First-principles data

* monoclinic nickel(III) oxide hydroxide (NiO(OH)) [Cm, No. 8]: r2SCAN+U+rVV10 crystal density 4.71 g/cm³, energy relative to competing phases 45 meV/atom [experimental value: NiO(OH) (β): density 4.62 g/cm³ (powder, X-ray diffraction)]
* hexagonal SrZnSi [P6_3/mmc, No. 194]: r2SCAN+rVV10 crystal density 4.24 g/cm³, energy relative to competing phases -58 meV/atom, cohesive energy per atom 3.33 eV per atom, DOS at the Fermi level 0.18 per eV per atom [experimental value: density 4.13 g/cm³ (Ni2In type, direct density measurement)]
* cubic Cs2AgAlF6 [Fm-3m, No. 225]: r2SCAN crystal density 5.20 g/cm³, energy relative to competing phases -21 meV/atom, cohesive energy per atom 4.37 eV per atom
* monoclinic HfVO4 [P2/c, No. 13]: r2SCAN+U crystal density 7.90 g/cm³, energy relative to competing phases 13 meV/atom
* GeSi2Se6 [C2/c]: r2SCAN crystal density 4.13 g/cm³, energy relative to competing phases 65 meV/atom, cohesive energy per atom 3.54 eV per atom
* trigonal Ba3Ti3O6(BO3)2 [P31m, No. 157], no spin: r2SCAN crystal density 4.95 g/cm³, cohesive energy per atom 6.55 eV per atom
* trigonal Fe2Co3Ga [P-3m1, No. 164]: r2SCAN crystal density 8.68 g/cm³, energy relative to competing phases -5 meV/atom, cohesive energy per atom 4.64 eV per atom, DOS at the Fermi level 0.19 per eV per atom
* Zr3Si2 [P4/mbm]: revTPSS crystal density 5.97 g/cm³, DOS at the Fermi level 0.80 per eV per atom [experimental value: density 5.9 g/cm³ (tetragonal, theoretical density)]
* orthorhombic Sc3As2S [Immm, No. 71]: r2SCAN crystal density 4.47 g/cm³, energy relative to competing phases -6 meV/atom, DOS at the Fermi level 0.28 per eV per atom
* C15 SrPt2: r2SCAN crystal density 13.27 g/cm³, energy relative to competing phases -74 meV/atom, cohesive energy per atom 5.33 eV per atom, DOS at the Fermi level 0.67 per eV per atom [experimental value: density 13.65 g/cm³ (Cu2Mg type (C15))]
* tetragonal AlMo2O6 [P4_2/mnm, No. 136], no spin: r2SCAN crystal density 5.71 g/cm³, cohesive energy per atom 5.97 eV per atom, DOS at the Fermi level 0.301 per eV per atom
* tetragonal CrAl3 [I4/mmm, No. 139], no spin: r2SCAN crystal density 3.98 g/cm³, cohesive energy per atom 3.60 eV per atom, DOS at the Fermi level 1.276 per eV per atom